DFT results

tetragonal NbNO in #109 by r²SCAN => shear modulus (Hill average) 63.80 GPa, Young's modulus (Hill average) 172.8 GPa, elastic constant C12 113.8 GPa, elastic constant C13 144.6 GPa, elastic constant C33 206.5 GPa, elastic constant C44 38.77 GPa
Sr2PdPt3Sb4 in P-4m2, neutral Pd-on-Sb antisite (site 3 of 3), 30-atom cell by TM => density of states within about 0.4 eV of the Fermi level 0.474 states/eV per atom
(010) monoclinic Sr<sub>2</sub>CdTeO<sub>6</sub> surface in #12, film thickness 8.6 Å by HSE06 => electron affinity 4.19 eV
hexagonal ZrPd<sub>2</sub>Sb in #194, neutral Sb-on-Pd antisite defect (Sb<sub>Pd</sub>), 32-atom cell, μ<sub>i</sub> = μ<sub>i</sub>(pure element) by PET-OMat-S (machine-learned potential) => formation energy 2.43 eV
Co2ZnSi in P4/mmm, (110) surface, 15.2 Å film by LDA => density of states within about 0.2 eV of the Fermi level 0.665 states/eV per atom
(111) cubic Cs<sub>2</sub>BiF<sub>6</sub> surface in #225, film thickness 5.4 Å by PBEsol => work function 5.53 eV
4Hb-tantalum disulfide in #194, Rh-on-Ta substitution (Rh<sub>Ta</sub>) (site 1 of 2), substitution level 1/12 by r2SCAN+D3(BJ) => lattice constant a 3.347 Å, lattice constant c 23.73 Å, mean distance from the doped site to its 6 nearest neighbours 2.410 Å, change in volume per atom 0.077 %
monoclinic Co<sub>10</sub>InRh<sub>3</sub>Ni<sub>2</sub> in #6 by HSE12s => calculated band gap 0.00 eV
fergusonite YNbO4 in C2/c, Sr substituting for Nb, 1 in 4 by r2SCAN+rVV10 => net spin moment of the cell 3 μB, largest spin moment on one atom 0.577 μB
monoclinic Ba<sub>2</sub>SO<sub>5</sub> in #5 by MACE-MPA-0 (machine-learned potential) => highest zone-centre vibration of the computed cell 812.7 cm⁻¹
monoclinic WMoS<sub>3</sub>Te in #6, neutral Te-on-Mo antisite defect (Te<sub>Mo</sub>) (next to 5 S and 1 Te), 24-atom host supercell by r2SCAN+D3(BJ) => calculated widest gap near the Fermi level 0.308 eV, calculated gap between filled and empty levels 0.090 eV
orthorhombic BaGa<sub>2</sub>B<sub>2</sub>O<sub>7</sub> in #63, Al-on-Ga substitution (Al<sub>Ga</sub>), substitution level 1/4 by HSE06 => calculated widest gap near the Fermi level 6.238 eV, calculated gap between filled and empty levels 6.238 eV